Calculated properties

We ran r2SCAN+rVV10 on the reaction SiH4(g) + H* → SiH3* + H2(g) (exchange with a surface group; the molecule's Si atom gives one of its own H atoms to the leaving group, and takes the surface's) at a surface Si atom on H-covered Si(110) (1.25 nm² cell) and found that its Si-Si bond length of the newly formed bond in the product is 2.35 Å and its product-state bond length of the newly formed Si–H bond is 1.48 Å.